Simulation summary

With HISS, we obtain for the C–O complex (C_i–O_i) in 4H-SiC [#186] (total magnetization (μB): 1 for q = +1, 0 for q = 0) (remark: from an extrapolated curve; such barriers missed their lab check, and real ones can be far lower) a ΔEb for hole capture, q = 0 (classical, from potential energy curves along the configuration coordinate) of 0.83 eV.
With DD-r2SCAN, we obtain for F on N's site next to Mn on Ga's site in wurtzite GaN [P63mc] (net spin 4 μB at charge +2 and 5 μB at charge +1) (remark: such barriers missed their lab check, and real ones can be far lower) a classical barrier for electron capture at charge state +2 (configuration-coordinate diagram) of 1.32 eV, an electron capture barrier from Marcus theory (initial charge state +2) of 1.51 eV and an activation barrier for capture of a hole at charge +1, Marcus model of 0.01 eV.
With HISS, we obtain for O-site C (C_O) in o-HfO2 [#29] (O site, CN = 3 (Hf), d_avg = 2.10 Å, M = 1 μB (q = +1), 0 μB (q = 0), metastable at q = +1) (remark: from an extrapolated curve; such barriers missed their lab check, and real ones can be far lower) a ΔEb for hole capture, q = 0 (classical, from potential energy curves along the configuration coordinate) of 1.32 eV.
Calculations on the vacancy–vacancy complex (V_O–V_Zr) in HfZrO4 [#7] (on the O sublattice with 2 Hf and 1 Zr neighbours, average bond length 2.11 Å, total magnetization 1 μB for q = +1 and 0 μB for q = 0, in a metastable structure at q = 0) with DFT (r2SCAN) (remark: the host also self-traps holes; from an extrapolated curve; such barriers missed their lab check, and real ones can be far lower) yield a ΔEb for hole capture, q = 0 (classical, from potential energy curves along the configuration coordinate) of 0.03 eV and an activation barrier for capture of a hole at charge 0, Marcus model of 0.05 eV.
With HISS, we obtain for Ti-site Ru (Ru_Ti) in rutile TiO2 [#136] (total magnetization (μB): 1 for q = +3, 2 for q = +2) (remark: the carrier changes its orbital on the way; depends on the cell's size; from an extrapolated curve; such barriers missed their lab check, and real ones can be far lower) a classical barrier for electron capture at charge state +3 (configuration-coordinate diagram) of 2.40 eV.
Calculations on P on O's site in β-Ga2O3 [C2/m] (on the O site with 3 Ga neighbours at a mean 1.91 Å, net spin 1 μB at charge 0 and 0 μB at charge -1) with hybrid DFT (HSE06) (remark: one charge is never the lowest (negative U); the host also self-traps holes; from an extrapolated curve; such barriers missed their lab check, and real ones can be far lower) yield a ΔEb for hole capture, q = -1 (classical, from potential energy curves along the configuration coordinate) of 0.81 eV.